Formula & Symmetry & Case & Theory & Remark & Result \\
\hline
hydroxylated monoclinic ZrO2(-111), with 4.5 bridging OH per nm² & - & Cl atom (bonded to Si, and to Zr of the surface; accepting an H bond from O) of intact adsorbed Si2Cl6, coverage 0.75 per nm² & r2SCAN ΔSCF on r2SCAN+rVV10 geometries & its lab check passed, but had no case like this; partly dissociated, with a bond stretched by over 18%; a bond of the surface opens & E_B(Cl 2p3/2) (adsorbate-free surface E_vac = 0, calibrated to one experimental line) 203.55 eV \\
GaSb (F-43m) with Sn replacing 3.12% of the Ga atoms (5.5×10²⁰ cm⁻³) & - & periodic array of neutral dopants, at the undoped r2SCAN+rVV10 lattice, no spin-orbit coupling & r²SCAN & the same calculation in HSE06 missed its lab check & optical bandgap increase with E_F raised rigidly in the undoped host bands to give the same electron count 0.592 eV; Drude effective mass of the dopant-free host with as many conduction electrons, modelled with rigid bands 0.171 m₀; rigid-band unscreened plasma energy of the pristine host at equal electron density 2.11 eV \\
a-SiC:H with 42 at.% H (modeled as Si40C44H60) & - & reaction Si-H + H2S → Si-SH + H2 of one molecule with one Si-H bond, at one 1.49 Å bond picked for a low transition state, with the attacked Si bonded to 1 H and 3 C, and the leaving H to 1 Si & PBE0-D3(BJ) on r2SCAN+rVV10 geometries & not checked against measurements; the glass is a bond-switching model & pre-reaction complex (PRC) formation energy from the free gas molecule and the empty glass host -0.13 eV \\
RhSi & Pnma & In_Rh center & r²SCAN & not checked against measurements & defect formation energy of dissolved In, chemical potentials fixed by bulk In and bulk Rh 2.99 eV \\